{"formula": "trigonal InAl3N2As2", "sg": "P3m1, no. 156", "xc": "DFT (PBEsol)", "lowest ω_opt(Γ) (< 0 if imaginary) [cm^-1]": 50.42}